Simulation summary

crystal, space group, system, functional, substitution energy [eV]
AuSb4Te7, P-3m1, "Sn substituting for Sb (site 2 of 2), 1 in 12", r2SCAN+D3(BJ), -0.24
Cd2HgZnS4, P-4m2, "N substituting for S (next to 2 Cd and 2 Hg), 1 in 16", r2SCAN, 3.74
NbPd14Zn, P4/mmm, "Co substituting for Pd (site 1 of 5), 1 in 28", PBEsol, 0.42
Ti2NbZn, P4/mmm, "Ta substituting for Nb, 1 in 8", HSE06, 0.13